Calculated properties

Formula; Symmetry; Case; Method; Remark; Magnetic moment [μB/atom]
Co2Si3; P-3m1; (0001) surface, 18.5 Å film; PBEsol+SOC; -; 0.06
YMn2Ga4; I4/mmm; (101) surface, 12.1 Å film; HSE; -; 1.07
Co2Ag2Cu; R3m; (11-20) surface, 8.0 Å film; GGA-PBEsol; -; 0.67
Ni2FeNb(100) surface; I4/mmm; 5.4 Å film; PBEsol+SOC; -; 0.54
V2CoRu; P4/mmm; -; HSEsol; -; 0.75
Al2Ag5CuNi2; Pm; -; MS-B86bl; -; 0.08
SnVO4; Cmmm; -; HSE; -; 0.17
RbNiBr3; P63/mmc; (10-10) surface, 12.5 Å film; r²SCAN; not the ground state; 0.40
CuZrF6 (copper(II) hexafluorozirconate); C2/m; -; r²SCAN; -; 0.12
Cu8Cr(001) surface; I4/mmm; 7.3 Å film; r²SCAN; -; 0.48
Pd2PtFe9(0001) surface; P-3m1; 12.7 Å film; GGA-PBEsol; -; 2.12
SnPd2Tb(110) surface; Fm-3m; 4.7 Å film; HSE; -; 1.55
Ni5Pd2Co2; C2/m; -; HSE; doubtful: the cell isn't fully relaxed; 1.01
Al4InCo5(110) surface; P4/mmm; 4.0 Å film; HSE; -; 0.76
Cu6Au5Mn(001) surface; Immm; 11.8 Å film; r²SCAN; -; 0.36
Ga3Co4Ta(100) surface; I4/mmm; 8.2 Å film; HSE; -; 0.57
Mn2Sr2BaSi4O14; C2; -; optPBE-vdW; -; 0.35
C14 Zn2Ti(10-10) surface; -; 8.6 Å film; HSE; -; 0.50
TaTiO4(001) surface; P2/c; 5.0 Å film; r2SCAN+SOC; -; 0.17
Al2Ga2Mn3; -; (100)-oriented slab, about 8 Å thick (on the ordered crystal's own axes), with Sn for the outermost Al; HISS; -; 1.58
Pd5Fe3(110) surface; P4/mmm; 5.7 Å film; r²SCAN; -; 1.44
FeCN2 (iron carbodiimide); P6_3/mmc; (11-20) facet, 7.6 Å film; HSE; not the ground state; 1.00
CrTa2S6; C2/m; 2D sheet, 1 layer; r²SCAN; -; 0.28
Ni3FeB2; Fmm2; -; GGA-PBEsol; -; 0.31